First-principles data

At the DFT (PBEsol) level, Al6As4GaN3 (space group #12) shows a wavenumber of the lowest-lying optical phonon at the Brillouin zone centre (negative if imaginary) of 62.39 1/cm.
According to DFT (PBEsol), Ge2O8TaY (space group #82) has a wavenumber of the lowest-lying optical phonon at the Brillouin zone centre (negative if imaginary) of 138.0 1/cm, an orientationally averaged electronic relative permittivity ε_r,∞ of 4.966, an isotropic average of the lattice thermal conductivity tensor at room temperature of 6.123 W m⁻¹ K⁻¹, a phonon thermal conductivity κ_ph in the plane normal to c at room temperature of 7.009 W m⁻¹ K⁻¹, a c-axis component of the lattice thermal conductivity tensor at room temperature of 4.351 W m⁻¹ K⁻¹ and a mean κ_lat of the monoisotopic crystal at room temperature of 6.152 W m⁻¹ K⁻¹.
At the DFT (r2SCAN) level, CdZn4Se4Te (space group R3m) (-0.8% biaxial strain in the (11-20) plane) shows a wavenumber of the lowest-lying optical phonon at the Brillouin zone centre (negative if imaginary) of 24.61 1/cm.
At the DFT (r2SCAN) level, ordered Hg0.125Zn0.875Se (space group #156) shows a wavenumber of the lowest-lying optical phonon at the Brillouin zone centre (negative if imaginary) of 19.02 1/cm, an isotropic average of the lattice thermal conductivity tensor at room temperature of 2.840 W m⁻¹ K⁻¹, a phonon thermal conductivity κ_ph in the plane normal to c at room temperature of 3.807 W m⁻¹ K⁻¹ and a mean κ_lat of the monoisotopic crystal at room temperature of 2.974 W m⁻¹ K⁻¹.
According to DFT (PBEsol), S5SeZn6 (space group #156) has a wavenumber of the lowest-lying optical phonon at the Brillouin zone centre (negative if imaginary) of 38.50 1/cm, an isotropic average of the lattice thermal conductivity tensor at room temperature of 18.62 W m⁻¹ K⁻¹, a phonon thermal conductivity κ_ph in the plane normal to c at room temperature of 20.58 W m⁻¹ K⁻¹ and a mean κ_lat of the monoisotopic crystal at room temperature of 19.78 W m⁻¹ K⁻¹.
At the PET-MAD-S 1.6 (machine-learned potential) level, CdHg3STe3 (space group #160) shows a wavenumber of the lowest-lying optical phonon at the Brillouin zone centre (negative if imaginary) of 20.57 1/cm.
According to PET-MAD-S 1.6 (machine-learned potential), Br2CsF2Rb (space group #107) has a wavenumber of the lowest-lying optical phonon at the Brillouin zone centre (negative if imaginary) of 38.85 1/cm.
According to DFT (LDA), PTa (space group #109) (-1.6% (001) biaxial strain) has a wavenumber of the lowest-lying optical phonon at the Brillouin zone centre (negative if imaginary) of 146.9 1/cm.
According to DFT (PBEsol), AlO4Ta (space group #13) (same cell size and shape as AlVO4) has a wavenumber of the lowest-lying optical phonon at the Brillouin zone centre (negative if imaginary) of 123.1 1/cm, an orientationally averaged electronic relative permittivity ε_r,∞ of 4.605 and an isotropically averaged refractive index n(λ → ∞) of 2.146.
At the MACE-MPA-0 (machine-learned potential) level, CaIn3 (space group Pm-3m) shows a wavenumber of the lowest-lying optical phonon at the Brillouin zone centre (negative if imaginary) of 65.34 1/cm.
According to DFT (PBEsol), KRbMg3GeP4 (space group P2) (+1.2% uniaxial strain along [001]) has a wavenumber of the lowest-lying optical phonon at the Brillouin zone centre (negative if imaginary) of 51.80 1/cm.
According to DFT (PBEsol), RuSiY2 (space group #123) has a wavenumber of the lowest-lying optical phonon at the Brillouin zone centre (negative if imaginary) of 107.6 1/cm.
At the DFT (PBEsol) level, HfInNb (space group #107) shows a wavenumber of the lowest-lying optical phonon at the Brillouin zone centre (negative if imaginary) of 139.9 1/cm.
At the DFT (PBEsol) level, CoCu5 (space group #123) (uniaxially strained by +2.25% along [001]) shows a wavenumber of the lowest-lying optical phonon at the Brillouin zone centre (negative if imaginary) of 86.21 1/cm.
At the MACE-MPA-0+D3(BJ) (machine-learned potential) level, GeSc2Se6Si (space group #146) ((0001)-plane biaxial strain: -4.5%, cell clamped out of plane) shows a wavenumber of the lowest-lying optical phonon at the Brillouin zone centre (negative if imaginary) of 90.49 1/cm.
According to vdW-DF2, MgLaPt2Zn2 (space group P-3m1) has a wavenumber of the lowest-lying optical phonon at the Brillouin zone centre (negative if imaginary) of 39.74 1/cm.
According to HSE06+D3(BJ), S5SeSn3 (space group #157) ((0001)-plane biaxial strain: +1.5%, cell clamped out of plane) has a wavenumber of the lowest-lying optical phonon at the Brillouin zone centre (negative if imaginary) of 69.30 1/cm.
At the DFT (PBEsol) level, ordered In0.75Ga0.25As (space group #115) ((110)-plane biaxial strain: +1.5%, cell clamped out of plane) shows a wavenumber of the lowest-lying optical phonon at the Brillouin zone centre (negative if imaginary) of 47.12 1/cm.
According to DFT (PBEsol), NaPZn (space group #187) has a wavenumber of the lowest-lying optical phonon at the Brillouin zone centre (negative if imaginary) of 115.8 1/cm.
At the DFT (LDA) level, GeHg2P4Si (space group #82) shows a wavenumber of the lowest-lying optical phonon at the Brillouin zone centre (negative if imaginary) of 43.09 1/cm.
At the DFT (PBEsol) level, scheelite GeHfO4 ((001)-plane biaxial strain: +2.4%, cell clamped out of plane) shows a wavenumber of the lowest-lying optical phonon at the Brillouin zone centre (negative if imaginary) of 129.0 1/cm, an orientationally averaged electronic relative permittivity ε_r,∞ of 4.856, an isotropically averaged refractive index n(λ → ∞) of 2.204 and a Δn (n_e − n_o) of -0.083.
At the PET-OMat-S (machine-learned potential) level, AlCr2Fe (space group #47) (-2.4% (001) biaxial strain) shows a wavenumber of the lowest-lying optical phonon at the Brillouin zone centre (negative if imaginary) of 132.7 1/cm.
At the DFT (PBEsol) level, Li2HgSnTe4 (space group I-42m) shows a wavenumber of the lowest-lying optical phonon at the Brillouin zone centre (negative if imaginary) of 29.26 1/cm, a c-axis component of the lattice thermal conductivity tensor at room temperature of 0.831 W m⁻¹ K⁻¹ and a mean κ_lat of the monoisotopic crystal at room temperature of 1.348 W m⁻¹ K⁻¹.
According to hybrid DFT (HSE06), Ta2W (space group #139) has a wavenumber of the lowest-lying optical phonon at the Brillouin zone centre (negative if imaginary) of 140.8 1/cm.